Computed values

crystal	space group	system	theory	remark	result
cubic AsB	-	Ca at the B position	DD-RSH-CAM	-	d<sub>min</sub>(Ca–As), q = +1 2.45 Å; Δr(Ca) from the lattice site, q = +1 0.95 Å; d<sub>min</sub>(Ca–As), q = 0 2.49 Å; Δr(Ca) from the lattice site, q = 0 0.93 Å; d<sub>min</sub>(Ca–As), q = -1 2.46 Å; Δr(Ca) from the lattice site, q = -1 0.86 Å
alpha-Bi<sub>2</sub>Se<sub>3</sub>	-	Be at the Bi position, chemical potentials referenced to the elemental phases	rev-vdW-DF2 with HSE06 band edges	not checked against measurements	formation energy with the Fermi level at midgap 0.31 eV; ground-state defect charge for E<sub>F</sub> − E<sub>V</sub> = E<sub>g</sub>/2 -1 e
wurtzite BeO	-	Ti<sub>i</sub> migration, path: the lowest for long-range travel within one plane, charge +2	HSE06	the supercell may bias an open shell's anisotropy; not checked against measurements	dE_m/dε for in-plane biaxial strain, (001) plane (ε > 0 in tension) 81 meV/%; (∂E<sub>m</sub>/∂ε)_min over orientations, uniaxial stress along [100], tension positive -20 meV/%; max. dE_m/dε over orientations (uniaxial stress ∥ [100], tensile ε > 0) 67 meV/%
one Br atom on free-standing monolayer h-BN with an O-substituted single B vacancy (its 3 rim atoms replaced by O)	-	-	RPBE-D3(0) on r2SCAN+rVV10 geometries	r2SCAN+rVV10 missed the one such barrier measured; bonds of the sheet break open; the atom probably desorbs more easily than it passes; partly strain, at r2SCAN+rVV10's lattice constant	E<sub>a</sub> for sheet penetration from the landing site 4.69 eV
pristine Ir(111)	-	ordered monolayer of the carboxylic acid C13H10O2 (R-COOH → RCOO* + ½ H2, R = biphenyl-4-yl), 5.24 × 10¹⁴ molecules/cm², 2 per cell	optB88-vdW on rev-vdW-DF2 geometries	this kind of calculation missed its lab check; such changes were mostly too negative; noisy by about 0.05 eV	work function change upon coating -2.46 eV
amorphous oxide of In and Ga in the atomic ratio 1:1	-	In atom (with a share of the trapped electrons; neighbours O at 2.15, 2.17, 2.18 and 2.23 Å; nearest metal In at 2.96 Å; 3.28 Å from the defect) at interstitial H (charge -1; as a hydroxyl; nearest metals Ga at 2.4 Å, In at 2.5 Å, In at 2.6 Å, Ga at 3.1 Å and In at 3.2 Å)	HSE06 on r2SCAN geometries	such values missed their lab check, which had only other elements; a learned potential made the glass; metals trap two of the electrons, and in HSE06 such forms are almost never as stable as charge +1; includes a lasting rearrangement of the glass	C_Q (e²qQ/h) of ¹¹⁵In 193 MHz; asymmetry parameter of the nuclear quadrupole interaction 0.27
wurtzite AlN	-	Ge at the Al position complexed with Hf at the Al position, charge state -2	r2SCAN	-	Bader partial charge q on one nitrogen atom lying 2.1 Å from the defect center -2.20 e; Bader partial charge q on one nitrogen atom lying 2.2 Å from the defect center -2.23 e; mean Bader charge on 2 N atoms at 2.7 Å from the defect centre -2.29 e; mean Bader charge on 2 Al atoms at 2.7 Å from the defect centre 2.40 e; mean Bader charge on 2 Al atoms at 2.9 Å from the defect centre 2.41 e; Bader partial charge q on one nitrogen atom lying 3.0 Å from the defect center -2.22 e
a-InGaZnO (In:Ga:Zn = 4:1:1)	-	O atom (bonded to 1 In and 2 Zn; 3.02 Å from the defect) at interstitial H (charge +1; as a hydroxyl; nearest metals Ga at 2.3 Å, Ga at 2.6 Å, In at 2.7 Å, Zn at 3.2 Å and In at 3.2 Å)	r2SCAN	not checked against measurements; a learned potential made the glass; without the cell's charged background, about 0.2 eV higher per unit of positive charge; with the core hole its sign may differ	O 1s BE shift (initial state only) vs. mean O BE of the defect-free film -0.77 eV; initial-state ΔBE(O 1s) vs. the same atom without the defect -0.03 eV
InN:Ge (P6_3mc, N_Ge = 4.5×10²⁰ cm⁻³, substitutional on 1.39% of the In sublattice)	-	neutral dopants in a periodic supercell, undoped r2SCAN lattice parameters, without SOC	TASK on r2SCAN geometries	not checked against measurements	energy of the lowest VBM-derived level in the doped crystal relative to the undoped VBM -0.299 eV; share of the valence-band-edge spectral weight in the lowest split level 8 %; shift of the second-lowest VBM sublevel (doped − undoped) 0.001 eV; spectral weight of the second-lowest sublevel of the split valence band edge 89 %
β-Ga<sub>2</sub>O<sub>3</sub>	-	Be at the Ga position complexed with Ca at the Ga position, charge -1, spin 1/2, on the Ga site with 4 O at a mean 1.84 Å and the Ga site with 6 O at a mean 2.00 Å, about C1 symmetry, nucleus: Ga with 4 O at 1.84 to 1.87 Å, 2.92 Å from the atom with the most spin	DD-PBE0 on HSE06 geometries	the isotropic part lacks core polarization	A<sub>iso</sub>(⁶⁹Ga) -13.2 MHz; ⁶⁹Ga anisotropic hyperfine parameter b (A∥ = a + 2b) 0.63 MHz
hydroxylated monoclinic HfO2(001), with 7.6 bridging OH per nm², then modified (OH replaced by F: 0.9 per nm²)	-	recoil ejection of HfF from the surface, Hf at z<sub>top</sub> − 1.75 Å (z<sub>top</sub> = highest atom), HfF kicked as one unit along the outward normal with its shared ligands, bonded to the surface via 5 Hf-O and 1 F-Hf, A = 1.06 nm², T = 0 K, 17.99 eV recoil, single trajectory, fragment = kicked atoms + ligands that went with them − any that came off	r2SCAN molecular dynamics	may be off, as the trajectory didn't conserve energy well	sphere-projected magnetic moment of the leaving fragment at 136.3 fs 0.00 μB; sphere-projected magnetic moment of the leaving fragment at 174.91 fs 0.00 μB; sphere-projected magnetic moment of the leaving fragment at 212.19 fs 0.00 μB; sphere-projected magnetic moment of the leaving fragment at 255.49 fs 0.00 μB; sphere-projected magnetic moment of the leaving fragment at 302.3 fs 0.00 μB; sphere-projected magnetic moment of the leaving fragment at 355.9 fs 0.00 μB
hexagonal La2O3	P-3m1	Sb on La's site, net spin 1 μB at charge +1 and 0 μB at charge 0	DD-r2SCAN	one charge is never the lowest (negative U)	offset ΔQ of the potential energy curve minima for charge states +1 and 0 2.70 amu^½ Å; peak atomic displacement for the +1/0 charge-state pair 0.14 Å
bare RuAl(110)	-	surface Al atom (bonded to 6 Ru and 3 Al, and to Ru of the adsorbate; 0.1 Å below the adsorbate-free surface's top heavy atom; one of 2 alike) beside intact adsorbed (2,4-dimethylpentadienyl)(ethylcyclopentadienyl)ruthenium, coverage 1.00 per nm²	r2SCAN+rVV10	partly dissociated, with a bond stretched by over 18%	smallest bond length d(Al–Ru) 2.48 Å; length of the longest aluminum–ruthenium bond 2.66 Å; minimum bond distance r<sub>min</sub>(Al–Al) 2.88 Å; longest Al-Al bond distance 2.92 Å; bond length between surface Al and adsorbate Ru 2.55 Å
wurtzite GaN	P6<sub>3</sub>mc, no. 186	Sn at the Ga position complexed with the Ga vacancy, charge +1, spin 3/2, about Cs symmetry, nucleus: Ga with 4 N at 1.93 to 1.95 Å, 1.93 Å from the atom with the most spin, mean of 2 alike, the higher in isotropic coupling's size of 2 such	DD-PBE0 on HSE06 geometries	the ground state is unsure; the isotropic part lacks core polarization	A<sub>iso</sub>(⁶⁹Ga) -33.7 MHz; ⁶⁹Ga anisotropic hyperfine parameter b (A∥ = a + 2b) -0.35 MHz
amorphous oxide of Ga and Zn in the atomic ratio 1:2	-	Zn atom (bonded to 5 O; 3.45 Å from the defect) at an O vacancy (charge +2; the missing O was bonded to 1 Ga and 2 Zn; nearest metals Zn at 1.8 Å, Ga at 1.9 Å, Zn at 2.2 Å, Ga at 3.1 Å and Zn at 3.4 Å)	HSE06 on r2SCAN geometries	such values missed their lab check; a learned potential made the glass; includes a lasting rearrangement of the glass	C_Q(⁶⁷Zn) 20.7 MHz
outward N diffusion at the (0001) surface of ferromagnetic Co	-	N coverage 10.5 nm⁻² (5 per cell), least strongly bound atom, lowest-energy site at depth 2.15–4.3 Å → lowest-energy subsurface site at depth ≤ 2.15 Å, others stay on the surface	rev-vdW-DF2	not checked against measurements	overall electronic energy barrier (w/o ZPVE) 1.29 eV; ΔZPE‡ -0.02 eV; frequency factor at 300 °C 7.5e+12 s⁻¹
low-density amorphous structure of InGaZnO<sub>4</sub> at 4.75 grams per cubic centimetre	-	O atom (of a hydroxyl; neighbours Ga at 1.87 Å (which has 4 O), In at 2.21 Å (6 O); H at 0.964 Å; 0.96 Å from the defect) at interstitial H (charge +1; as a hydroxyl; nearest metals Ga at 2.4 Å, In at 2.7 Å, Ga at 3.3 Å, Zn at 3.5 Å and Ga at 3.7 Å), 1 eV broadening, energies calibrated against the measured ZnO peak	r2SCAN with half a core hole	not checked against measurements; a learned potential made the glass	O K-edge absorption intensity at the top of peak 1 of 2 (as a cross section) 1.46 Mb; O K-edge absorption cross section at the 2nd of 2 peaks 1.02 Mb
intermediate in the aqueous cleavage of the Sn-O bond of Sn(OH)3-OSn(OH)2CH3 (a cluster model of a tin-oxo resist) by HF	-	3 further explicit waters, etchant at 1 mol/L, a path on which the metal first binds the new group; at this point: with the bond whole and a new group other than water on the metal	ωB97M-V/SMD//B3LYP-D4	-	Sn(central)–O(leaving) Wiberg index 0.34; net atomic charge of the tin centre from intrinsic atomic orbitals 1.99 e; IAO charge on the leaving O -0.85 e; Wiberg bond order (WBO) of the new tin–fluorine bond 0.46
zirconium at the coincidence-lattice interface of rhodium (111) with the nitrogen-terminated (111) face of TiN	-	one solute per 1.00 nm² of interface, lattice-matched at 16:13 surface cells with a 13.9° twist, mismatch strain of -0.4% and -0.4% taken up by TiN	r2SCAN	not checked against measurements; an idealized interface, with no sites tried inside the TiN	solute segregation energy to the lowest-energy site from a substitutional site in bulk Rh (negative if bound) -1.62 eV
Ga–As bond oxidation in Ga(OH)<sub>2</sub>(H<sub>2</sub>O)-AsH<sub>2</sub> (GaAs cluster model) by aqueous Cl<sub>2</sub>	-	stepwise oxidative pathway, 1 M etchant, 3 added explicit waters	r2SCAN-D4/SMD//B3LYP-D4	this method missed its lab check; includes the metal's uptake of water; the metal may hold too few waters	ΔG<sub>RC</sub> relative to isolated reactants (T = 25 °C) -6.8 kJ/mol; Gibbs energy of the intermediate relative to the separated reactants (with the bond whole and no new group other than water on the metal after the oxidant has split, 25 °C) -196.7 kJ/mol; relative Gibbs free energy of transition state 2 vs. separated reactants, Ga–Cl bond forming and Ga–As bond breaking, at 25 °C -186.3 kJ/mol; Gibbs energy ΔG of the post-reactive complex relative to the reactants at infinite separation (25 °C) -288.3 kJ/mol
F⁻-induced rupture of the Si–Si bond in the model silicon cluster SiH(SiH<sub>3</sub>)(OH)-SiH<sub>3</sub> in water with NH<sub>4</sub>⁺ present	-	reactants plus 3 explicit H2O, preformed etchant complex conc. 1 M, associative mechanism	DLPNO-CCSD(T)/CBS//B3LYP-D4 plus ωB97M-V/SMD solvation	this method missed its lab check; the change with temperature is unreliable	log10 k (Eyring, per bond, k in s⁻¹, 80 °C, 1 M preassociated etchant) 1.0
Al(CH3COCHCOCH3)I2 on the Al-terminated (10-11) facet of Ni<sub>2</sub>Al<sub>3</sub>	-	acac: acetylacetonate	r2SCAN+rVV10//rev-vdW-DF2	the same calculation in rev-vdW-DF2 missed its lab check; some starts fell apart, so it may be short-lived	adsorption energy E<sub>ads</sub> (negative = bound) -3.10 eV; formation energy relative to Al(s), CH<sub>4</sub>(g), H<sub>2</sub>O(g), HI(g) and H<sub>2</sub>(g) -1.23 eV
aqueous equilibrium [Cu(NH2OH)2]⁺ + NH2OH ⇌ [Cu(NH2OH)3]⁺	-	ligand, in any protonation state: hydroxylamine	r2SCAN-D4/SMD//B3LYP-D4 with 12 explicit outer waters	the same calculation in ωB97M-V/SMD missed its lab check; the method's mean absolute error on like measurements is 2.9 log units; a species may have a lower form	log10 of the complex formation constant at 25 °C 0.3
zinc-blende BP	F-43m, no. 216	Pt at the B position	HSE06	-	max. stable charge state q 1 e; minimum stable charge q<sub>min</sub> -1 e